{"formula": "CsPt3In4Ga2", "sg": "P3m1, No. 156", "xc": "r2SCAN+rVV10", "volume [Å³/atom]": 24.4}
{"formula": "Ti3Ir2Au2", "sg": "I4/mmm, No. 139", "xc": "r2SCAN", "volume [Å³/atom]": 15.9}
{"formula": "ordered Mg0.75Hg0.25Se", "sg": "Pmn21, No. 31", "xc": "r2SCAN+rVV10", "volume [Å³/atom]": 26.7}
{"formula": "MgInF5", "sg": "C2/c, No. 15", "xc": "r2SCAN", "volume [Å³/atom]": 13.1}
{"formula": "CaFe2Ni3", "sg": "P6/mmm", "xc": "r2SCAN", "volume [Å³/atom]": 14.2}
{"formula": "HfTa2VPbB4", "sg": "Immm, No. 71", "xc": "r2SCAN", "volume [Å³/atom]": 13.1}
{"formula": "CsNb2O4", "sg": "Pmm2, No. 25", "xc": "r2SCAN", "volume [Å³/atom]": 16.1}
{"formula": "Mg3Ga2W4O18", "sg": "P321, No. 150", "case": "without spin polarization", "xc": "r2SCAN", "volume [Å³/atom]": 11.0}
{"formula": "Sr2Pd2Zn", "sg": "Immm, No. 71", "xc": "r2SCAN", "volume [Å³/atom]": 24.0}
{"formula": "Pd3AuB", "sg": "Pm-3m, No. 221", "xc": "r2SCAN", "volume [Å³/atom]": 14.4}
{"formula": "Li5Mo7Si4N18", "sg": "P3m1", "xc": "PBEsol", "volume [Å³/atom]": 9.9}
{"formula": "InRe3N6", "sg": "P6322", "xc": "r2SCAN", "volume [Å³/atom]": 11.8}
{"formula": "HgGa2S3Br2", "sg": "Amm2, No. 38", "xc": "r2SCAN+rVV10", "volume [Å³/atom]": 25.0}
{"formula": "Mo3OsPt2", "sg": "P4/mmm", "xc": "r2SCAN", "volume [Å³/atom]": 15.1}
{"formula": "MnRh4Ga3", "sg": "Fd-3m, No. 227", "xc": "r2SCAN", "volume [Å³/atom]": 13.6}
{"formula": "La3BiS3", "sg": "P213", "xc": "r2SCAN+rVV10", "volume [Å³/atom]": 26.7}